Calculated properties

Q: What does r2SCAN+rVV10 give for SrPb2MgNb2O9 (P-3m1) (remark: doubtful: the cell and its end members may not have kept one structure)?
A: The energy of mixing ΔE_mix (reference states: Sr3MgNb2O9 and Pb3MgNb2O9, both in space group P-3m1) is -2.026 meV/atom.

Q: What does HSEsol give for Sr2PbMgNb2O9 (P-3m1) (remark: doubtful: it includes the strain energy of another functional's geometry)?
A: The energy of mixing ΔE_mix (reference states: Sr3MgNb2O9 and Pb3MgNb2O9, both in space group P-3m1) is 1.257 meV/atom.